Simulation summary

1. FeNi2PdPt4 [Pm]: r2SCAN meta-GGA N(E) within ~0.2 eV of EF 0.769 states/eV per atom, spin polarisation near the Fermi level -47.33 %, highest spin magnetic moment among all atomic sites 3.343 Bohr magnetons